Simulation summary

* non-crystalline InGaZnO₄, 11 O atoms (those within 4 Å of the defect) at interstitial H (charge -1; as H on metal; nearest metals Zn at 1.6 Å, Zn at 1.8 Å, Ga at 2.6 Å, Zn at 2.7 Å and In at 3.2 Å): r²SCAN (remark: not checked against measurements; a learned potential made the glass; usually not the lowest form at this charge; without the cell's charged background, about 0.2 eV higher per unit of positive charge) mean initial-state O 1s binding-energy shift (relative to the same atoms without the defect) -0.12 eV